Simulation summary

Calculations on TiLiKN2 (space group #12) with r²SCAN yield an electron density of states mass of 1.4 m_e, an effective density of conduction states at 300 K of 4.2e+19 per cm³, a distance to the next conduction band of 0.62 eV, a hole mass of 1.6 m_e, a hole density of states mass of 5.8 m_e and an effective density of valence states at 300 K of 3.5e+20 per cm³.
Calculations on Sr4Mg6F19 (space group I23) with r²SCAN yield an interband ε2 (3 eV) of 0.12 and an interband ε2 (5 eV) of 0.01.
Calculations on Ti3Zn2MgO8 (space group #12) with r2SCAN+U yield a mean Bader charge (Mg) of 1.75 e, a mean Bader charge (Zn) of 1.35 e, a mean Bader charge (Ti) of 2.15 e and a mean Bader charge (O) of -1.36 e.
With r²SCAN, we obtain for Al2Fe3V (space group #65) a resistivity times mean free path along worst axis of 55.4 ×10⁻¹⁶ Ω m².